At the r2SCAN level, interstitial O near the interface of amorphous Al2O3 on amorphous In3GaZn2O8 (1.4 Å into the amorphous Al2O3 from interface 2, bonded to 1 Al + 2 O at charge +2, bonded to 3 Al + 1 In at charge -2) (remark: one site in one model; a metastable level in HSE06; the glass itself may hold the carrier; the same calculation in HSE06 missed its lab check) shows a (0/-1) charge transition level above the VBM of amorphous In3GaZn2O8 of 0.62 eV.